DFT results

RPBE//rev-vdW-DF2 gives the reaction W((CH3)3CN)2(N(CH3)2)2(g) + 3 H2(g) → W(s) + 4 HCN(g) + 8 CH4(g) (remark: this method missed its lab check, putting depositions too far uphill) an electronic contribution to the reaction energy of 0.20 eV, a ΔG at 200 °C with each gas at 1 bar of -6.04 eV, a ΔG at 300 °C with each gas at 1 bar of -7.26 eV and a ΔG at 400 °C with each gas at 1 bar of -8.46 eV. optB88-vdW//rev-vdW-DF2 predicts that the reaction Zr(CH3O)(MeCp)2(CH3)(g) + 2 SiH3CH3(g) → ZrSi2(s) + MeCpH(g) + cyclo[C(CH2)CHCHCHCH](g) + 3/2 C2H4(g) + HCHO(g) + 5 H2(g) (MeCpH: 1-methylcyclopentadiene) (remark: this method missed its lab check, putting depositions too far uphill) has an electronic contribution to the reaction energy of 6.42 eV, a ΔG at 200 °C with each gas at 1 bar of 1.79 eV, a ΔG at 300 °C with each gas at 1 bar of 0.97 eV and a ΔG at 400 °C with each gas at 1 bar of 0.15 eV. r²SCAN+rVV10//rev-vdW-DF2 predicts that the reaction Co(CO)3(NO)(g) + Si2Cl6(g) + 4 H2(g) → CoSi2(s) + 3 CO(g) + 1/2 N2(g) + 6 HCl(g) + H2O(g) (remark: this method missed its lab check, putting depositions too far uphill) has an electronic contribution to the reaction energy of 3.45 eV, a ΔG at 200 °C with each gas at 1 bar of 0.29 eV, a ΔG at 300 °C with each gas at 1 bar of -0.36 eV and a ΔG at 400 °C with each gas at 1 bar of -1.00 eV. RPBE//rev-vdW-DF2 gives the reaction NiCp(NO)(g) → Ni(s) + 5/2 C2H2(g) + NO(g) (remark: this method missed its lab check, putting depositions too far uphill) an electronic contribution to the reaction energy of 5.84 eV, a ΔG at 200 °C with each gas at 1 bar of 3.57 eV, a ΔG at 300 °C with each gas at 1 bar of 3.16 eV and a ΔG at 400 °C with each gas at 1 bar of 2.74 eV.